Simulation summary

| Formula | Space group | Case | Method | Remark | Result | expt. |
|---|---|---|---|---|---|---|
| CaIn2O4 | Fd-3m | - | HSE06+BSE | - | refractive index at 589 nm including excitonic effects 2.012 | - |
| Sr5CaAg4Zn2 | C2/m | at 2 GPa | r2SCAN | - | d_max from Zn to its first coordination shell 3.285 Å; volumetric change -5.550 % | - |
| SnCdS2 | P-3m1 | - | PBEsol | without LO-TO splitting | highest phonon wavenumber at q = 0 (without LO–TO splitting) 237 1/cm | - |
| ScZrP | P4/nmm | - | PBEsol | - | room-temperature resistivity 46.2 μΩ cm | - |
| Sr2CuSi | Amm2 | - | r2SCAN | - | formation enthalpy -0.30 eV/atom | - |
| L21 ZrPd2Al | - | - | r2SCAN | - | ρ_calc 8.299 g cm⁻³; mean nearest-neighbor separation 2.781 Å; unit-cell parameter a 6.423 Å; average nearest-neighbor distance at the 8-coordinate Al site 2.781 Å | a = 6.39 Å (L2_1, polycrystal, powder XRD Rietveld) |
| In2Al2N3Sb | Cm | - | LAK | - | calculated energy band gap 0.00 eV | - |
| PbZnS2 | Pmn21 | - | r²SCAN+rVV10 | - | d_max from S to its first coordination shell 3.168 Å | - |
| Lu2CuO4 | Cmce | - | r2SCAN | - | minimum optical phonon frequency ω_min at the Γ point (imaginary modes negative) -187.6 1/cm | - |
| Ag2InBS4 | I-4 | +3% biaxial strain in the (001) plane, other dimensions held | PBEsol | doubtful | direction-averaged optical dielectric constant 8.216; long-wavelength index of refraction (isotropic average) 2.866 | - |
| Ti2N | Pmmn | - | r2SCAN | - | DOS within ~0.2 eV of E_F 0.747 states/eV per atom; Drude plasma energy ħω_p averaged over directions 3.629 eV; (ρλ)_avg over directions 11.51 10⁻¹⁶ Ω m² | - |
| Hf2PTe2 | R-3m | in the Hf2PSe2 lattice | HISS+SOC | - | calculated energy band gap 0.00 eV | - |
| ScAgZrS4 | Imma | - | r2SCAN | - | hole effective mass (harmonic mean over directions) 0.416 m0 | - |
| ScInN2 | P4/nmm | - | SevenNet-0 (machine-learned potential) | without LO-TO splitting | highest phonon wavenumber at q = 0 (without LO–TO splitting) 484 1/cm | - |
| Zn3SSe2 | I-4m2 | ε_biax = +2.4% in the (001) plane | evGW0@r²SCAN | - | calculated E_g^dir 2.806 eV | - |
| Ag2AuIn | P4/mmm | - | r2SCAN | - | cell volume per atom 18.4 Å^3/atom | - |
| GaAl3N2As2 | Cmm2 | - | rSCAN | - | DOS within ~0.4 eV of E_F 0.139 states/eV per atom | - |
| Na2Ba2BiSb | P-4m2 | - | r²SCAN+D3(BJ)-ATM | - | electron band mass 0.21 m0 | - |
| AlBNP | P3m1 | biaxially strained by +1.5% in the (0001) plane, cell otherwise fixed | HSE06 | - | calculated E_g^dir 2.184 eV | - |
| AlZnSn | P6_3mc | - | PBEsol | - | minimum optical phonon frequency ω_min at the Γ point (imaginary modes negative) 34.16 1/cm; basal-plane resistivity due to electron-phonon scattering at 300 K 18.27 μΩ cm; c-axis resistivity due to electron-phonon scattering at 300 K 20.75 μΩ cm; electron-phonon coupling constant λ 0.808; electronic mean free path at T = 300 K 6.298 nm | - |
| AuRhSe2 | R-3m | - | LDA | - | cell volume per atom 21.4 Å^3/atom | - |
| MgYLa2O | P4/mmm | - | MACE-MPA-0 (machine-learned potential) | - | minimum optical phonon frequency ω_min at the Γ point (imaginary modes negative) 60.26 1/cm | - |
| SrHfNbVO8 | Cm | - | r2SCAN | - | highest Gamma-point phonon wavenumber of the calculated cell 951.2 1/cm; ΔE_mix vs. C2/m SrHfV2O8 and C2/m SrHfNb2O8 5.430 meV/atom | - |
| CsTlIn2Cl4 | P2/m | - | r2SCAN | - | minimum optical phonon frequency ω_min at the Γ point (imaginary modes negative) -73.66 1/cm; direction-averaged optical dielectric constant 3.770; long-wavelength index of refraction (isotropic average) 1.942 | - |